Computed values

At the HSE06 hybrid DFT level, Na on Al's site in Al2SbAs [P-4m2] (an ordered alloy) shows a distance from the Na atom to its nearest neighbour, As (charge 0) of 2.67 Å, a displacement of the Na atom from the lattice site (charge 0) of 0.72 Å, a distance from the Na atom to its nearest neighbour, As (charge -1) of 2.65 Å, a displacement of the Na atom from the lattice site (charge -1) of 0.41 Å, a distance from the Na atom to its nearest neighbour, As (charge -2) of 2.66 Å and a displacement of the Na atom from the lattice site (charge -2) of 0.38 Å.